Computed values

monoclinic AcNbO4 in P2/c was studied in the RPA on formation and cohesion (on r²SCAN's orbitals), where its E_f (RPA) equals -3.26 eV per atom and its RPA atomization energy per atom equals 6.71 eV per atom.
Hf15Ti47TaSi in Pm (compare: mixture) was studied in DFT (LDA), where its DFT-LDA atomic volume equals 17.16 Å^3/atom and its E_f (LDA) equals 0.015 eV per atom.
Within r²SCAN+rVV10, cubic Mg30SnSe32 in Pm-3m is found to have a bulk modulus of 65 GPa.
rhombohedral Ga15Al16Ge2As31 in R3m was studied in r²SCANh, where its mean atomic volume equals 22.8 Å^3/atom.
Within DFT-r2SCAN, a (001)-oriented surface of orthorhombic Pd2RhSbTe2 in Pnma is found to have a γ_surf of 0.46 J m⁻².
Zr2AlN in Cmcm was studied in DFT-r2SCAN, where its density ρ equals 5.84 g/cc, its formation energy with respect to competing phases equals 53 meV atom⁻¹, its crystal binding energy relative to isolated atoms equals 6.15 eV per atom and its density of states at the Fermi level equals 0.37 per eV per atom.
Within r²SCAN+rVV10, orthorhombic Cs2Cu2SnS4 in Fddd is found to have a bulk modulus of 19 GPa.
Within DFT-r2SCAN, Sc3PbB5 in R-3m is found to have a net spin moment of 0.00 Bohr magnetons per atom.
Within r²SCAN+rVV10, monoclinic KNa5Ba3O6 in P21/m is found to have a bulk modulus of 58 GPa.
Mo3Te4 in R-3 was studied in r²SCAN+rVV10, where its shear modulus G equals 16 GPa and its modulus of elasticity in tension equals 42 GPa.
The (010) surface of BeZnAsI in Pna21 was studied in band alignment (HSE06, as a correction to r²SCAN+rVV10) (remark: about 0.3 eV less on a face of like energy; a learned potential puts a cut that couldn't be used 0.06 J/m² lower), where its OER driving force of photogenerated holes at pH 7 from HSE06 equals 0.80 eV and its HSE06 limiting driving force for water splitting at pH 7 on the most stable surface equals 0.80 eV.
monoclinic MgRh5In4 in C2/m was studied in DFT-r2SCAN, where its mean atomic volume equals 16.1 Å^3/atom.
Within DFT-r2SCAN, tetragonal La2YO4Br in P4/mmm is found to have a ΔEf of -3.51 eV per atom.
trigonal CrRu12Ge10As in P3 was studied in DFT-r2SCAN, where its ΔEf equals -0.21 eV per atom.
CsLi17Nb18O36 in P-3m1 was studied in DFT-r2SCAN, where its density ρ equals 5.87 g/cc, its formation energy with respect to competing phases equals 36 meV atom⁻¹ and its crystal binding energy relative to isolated atoms equals 5.97 eV per atom.
trigonal Mg10(CN2)9BrCl in P3m1 was studied in DFT-HSE06, where its computed band gap Eg equals 3.34 eV.